Calculated properties

a-In-Ga-O (cation ratio In:Ga = 1:2), O atom (bonded to 3 Ga at 1.84 to 2.00 Å), no defects, quench #5 by r²SCAN with semicore states (remark: such values missed their lab check; a learned potential made the glass) -> NQCC C_Q for ¹⁷O 5.14 MHz